Simulation summary

8H-ZnS | DFT (PBEsol) | lattice parameter along the a axis 3.788 Å | c 24.77 Å | mass per unit volume 4.205 g/cm³ | ⟨d_NN⟩ 2.320 Å | distance from sulfur to the closest atom in its first coordination shell 2.319 Å | longest S–neighbour distance in the first coordination sphere 2.325 Å; vs lab value: a = 3.82, c = 24.96 Å (8H); ZnS (wurtzite, P63mc): density 4.09 g/cm³ (natural mineral)
rutile TiO2 (P42/mnm) | DFT (PBE) (remark: doubtful) | CBM effective mass 0.87 mₑ; vs lab value: TiO2 (anatase, I41/amd): electron mass 1 m_e (approximate)
CdGeO2Br2 (Pmm2), at 3 GPa | PBE+D3 (remark: doubtful: the gap is so narrow that the bands may be crossed or inverted) | calculated energy gap 0.1 eV
Ru2NbTi (P4/mmm) | r2SCAN meta-GGA | average volume per atom 15 Å³ per atom
Ga2YLaO6 (P4/mmm) | DFT (PBE) | average volume per atom 12 Å³ per atom
TaTiNb2O8 (Pmmm), lattice parameters set to Nb2TiVO8 values | DFT (PBEsol) | N(E) within ~0.4 eV of E_F 0.511 states/eV per atom
SnTiBa2O6 (P4/mmm), (001) plane strained biaxially by +2.4% | r2SCAN meta-GGA | calculated E_g (direct) 3.150 eV
Al8ScEu (C2/m), ε_[010] = -2.25%, uniaxial | DFT (PBEsol) | N(E) within ~0.2 eV of E_F 0.522 states/eV per atom | DOS spin polarization near E_F 14.52 % | maximum local spin moment 6.668 μ_B
Co4AgCu3 (I4/mmm), +1.6% uniaxial strain along [001] | DFT-LDA | calculated energy gap 0.0 eV
SnZrS4, isolated sheet, lattice parameters set to ZrSnSe4 values | DFT (PBEsol) | E_vac − E_VBM 6.7 eV
PbPt2Co2Ge (P-6m2) | DFT (PBEsol) | average volume per atom 15 Å³ per atom
BiAgPI (Pm), at 1.5 GPa | DFT-LDA (remark: doubtful) | N(E) within ~0.2 eV of E_F 0.279 states/eV per atom
Bi2SeTe2, sheet | DFT (PBE) | ⟨d_NN⟩ 3.074 Å | out-of-plane distance between the outermost atoms 7.277 Å | lattice parameter along the a axis 4.332 Å | mean distance between the bismuth site and the 6 closest atoms 3.093 Å
Co2Pt2SiGe (P3m1) | LDA (VWN) | net magnetization 0.1 μB per atom
Hf4CN2 (Cmme), (001) plane strained biaxially by -1.6% | SevenNet-0 (machine-learned potential) | strain energy E_s 7.030 meV/atom | average of the two in-plane principal stresses (tension taken as positive) -5.206 GPa
LaInSb (I41md) | r²SCAN+rVV10 | average volume per atom 31 Å³ per atom
Nb2S2SeTe (P3m1) | PBE+D3(BJ) | average volume per atom 21 Å³ per atom
V4Sb2O9 (Pbam) | PBE+U | ΔH_f -2.2 eV per atom
NiCl2, isolated sheet | PW91+U (remark: without LO-TO splitting) | top zone-centre optical mode 289 1/cm
SnNiCuAu (Pmn21) | MACE-MPA-0 (machine-learned potential) | average volume per atom 15 Å³ per atom
NbTaS4 (P-3m1) | r²SCAN+D3(BJ) | average volume per atom 20 Å³ per atom
Cu2CdSnO4 (P-3m1), at 8 GPa | DFT (PBEsol) | DOS spin polarization near E_F -29.90 % | maximum local spin moment 0.163 μ_B
SnHfC2 (Cm), strained +4.5% in shear between [010] and [001] | PET-OMAD-S+D3(BJ) (machine-learned potential) | strain energy E_s 6.955 meV/atom | shear stress 3.238 GPa
Ti4C3N (R-3m), biaxially strained by +1.5% in the (0001) plane, cell otherwise fixed | MACE-MPA-0 (machine-learned potential) | strain energy E_s 9.191 meV/atom | average of the two in-plane principal stresses (tension taken as positive) 9.459 GPa
Bi7Br3 (C2/m), at 2 GPa | DFT (PBEsol) | electronic DOS g(E_F) 0.500 states/eV per atom
cubic BiK3 | r²SCAN+D4 | calculated E_g (direct) 0.726 eV
Zn2Cd2Se3Te (Cm), biaxially strained by -4.5% in the (001) plane, cell otherwise fixed | HSE06@PBE | calculated E_g (direct) 1.180 eV
Mo3Al (Immm) | r2SCAN meta-GGA | N(E) within ~0.2 eV of E_F 0.711 states/eV per atom | average v_F 3.969 10⁵ m/s
AlGa4As5 (Cm), ε_[010] = -1%, uniaxial | DFT (PBE) | average volume per atom 24 Å³ per atom
Ga4Mo3Ti3 (Amm2) | DFT (PBEsol) | average volume per atom 15 Å³ per atom
Ti3HfSe5O3 (Pmm2), at 9 GPa | DFT (PBE) | N(E) within ~0.4 eV of E_F 0.243 states/eV per atom
ZrFe6Ge6 (P6/mmm), spins ferromagnetic | DFT (PBE) | net magnetization 0.9 μB per atom